DFT results

| Compound | Space group | System | Theory | E_rel (reference: R3 ordering, 46% unlike pairs) [meV/atom] |
|---|---|---|---|---|
| HfMg2GeO6 | R3, no. 146 | R3 order with 23% unlike pairs | HSE06 | 68.27 |